First-principles data

With r2SCAN, we obtain for Zr$_2$Pt$_3$Si in R$\bar{3}$m, rhombohedral an enthalpy of formation of -1.00 eV/atom. Calculations on Ni$_2$Mn$_3$O$_6$ in C2, monoclinic with r²SCAN+U yield a crystal density of 5.40 g/cm3 and an energy above the lowest-energy combination of other phases of 53 meV atom⁻¹. Calculations on K2CaBeF6 in Fm-3m with r2SCAN yield a crystal density of 3.12 g/cm3, an energy above the lowest-energy combination of other phases of 153 meV atom⁻¹ and a cohesive energy of 4.73 eV/atom. With HSE06, we obtain for Pd$_3$Br$_2$Cl$_4$ in C2/m, monoclinic a calculated smallest direct gap of 2.22 eV. With HSE06, we obtain for MgCO$_3$ in P2$_1$3, cubic a calculated energy gap of 6.75 eV. With r²SCAN+U, we obtain for FeAl$_2$CrO$_6$ in R3, rhombohedral a shear elastic modulus of 129.3 GPa and an elastic modulus (E) of 328 GPa. Calculations on Cs2HgS in Fm-3m with PBE yield a magnetic moment per atom of 0.00 μ_B/atom. With r2SCAN, we obtain for CaHSI in P6$_3$mc, hexagonal an optical dielectric constant calculated with r2SCAN of 3.49. With r²SCAN+U fit to orders, mean field, we obtain for CrF$_2$ in I4/mcm, tetragonal (transition: Néel) a T_N^MF (total-energy mapping) of 766 K. Calculations on Eu(PF$_6$)Cl in P4/nmm, tetragonal with r²SCAN+rVV10 yield a crystal density of 4.34 g/cm3, an energy above the lowest-energy combination of other phases of 4 meV atom⁻¹ and a cohesive energy of 4.50 eV/atom. Calculations on CaYAlO$_4$ in I4mm, tetragonal with G0W0@r²SCAN, before the exciton yield a calculated G₀W₀ quasiparticle gap (excitonic effects neglected) of 6.07 eV. With r²SCAN+rVV10, we obtain for MgFeP in P4/nmm, tetragonal a crystal density of 4.20 g/cm3, a cohesive energy of 3.96 eV/atom and a DOS at E$_F$ of 0.035 per eV per atom.